r²SCAN gives the (211) facet of Er5 Pt3 in I4/mcm a work function Φ of 2.9 eV.
r²SCAN predicts that the (10-12) facet of Be1 Si1 Sr1 in P63/mmc has a work function Φ of 3.2 eV.